Q: What does WC give for ZnMn(110) surface (Pm-3m) (thickness t = 8.5 Å) (remark: not the ground state)?
A: The density of states within about 0.2 eV of the Fermi level is 0.915 states/eV per atom, the spin polarisation near the Fermi level is -60.72 % and the largest spin moment on one atom is 3.393 μB.

Task: estimate the DFT-PBE result for Zn2CdMgS4(11-20) surface (P3m1) (thickness t = 5.9 Å) (remark: doubtful: it includes the strain energy of another functional's geometry).
Answer: surface energy 0.44 J/m2

Task: estimate the MACE-MPA-0 (machine-learned potential) result for Al8Pb3In (P-3m1).
Answer: volume 22.3 Å³/atom

Task: estimate the HSE06@PBE result for the neutral Be vacancy in quartz-type BeF2 (P3121) (27-atom supercell).
Answer: calculated widest gap near the Fermi level 6.611 eV, calculated gap between filled and empty levels 2.656 eV, net spin moment of the cell 2 μB and largest spin moment on one atom 0.378 μB